Simulation summary

- ScHfAuZn [P4mm]: LDA (VWN) (remark: doubtful) density of states within about 0.2 eV of the Fermi level 0.877 states/eV per atom, mean Fermi velocity 2.641 10⁵ m/s